Computed values

Calculations on ScIn2AlO6 (R3) with LDA (VWN) yield a computed widest band gap in the vicinity of the Fermi level of 2.828 eV and a computed HOMO-LUMO gap of 2.828 eV.